Calculated properties

Q: What does r2SCAN on r2SCAN+rVV10 geometries give for a surface Hf atom (bonded to 6 O, and to O of the adsorbate; 1.1 Å below the adsorbate-free surface's top heavy atom) beside reacted HCOOH (split into CHO2 (on Hf) and H (on O)) on surface-hydroxylated m-HfO2(001) (7.6 OH_br/nm²) (coverage 0.95 per nm²) (remark: other products may be lower)?
A: The net Bader charge of the hafnium atom in the ground state is 2.68 e and the Q_Bader of Hf (final state, incl. core-hole charge) is 2.83 e.